Calculated properties

rhombohedral perovskite LaAlO3 by derived from the RPA on the volume (on PBEsol's orbitals) -> mass density ρ within the random phase approximation (RPA) 6.47 g/cm^3; vs experiment: density = 6.532 g/cm³ (perovskite, from unit-cell volume)